First-principles data

r2SCAN+DMFT at 600 K, paramagnetic predicts that TiZr2N2 (C2/m, no. 12) has a mass enhancement by DMFT of 1.05, an electronic heat capacity coefficient γ by DMFT, per formula unit of 4.2 mJ/(mol K²), an instantaneous local moment by DMFT of 1.454 μB, a lasting local moment by DMFT of 0.07 μB and a paramagnet's gap by DMFT of 0.0 eV.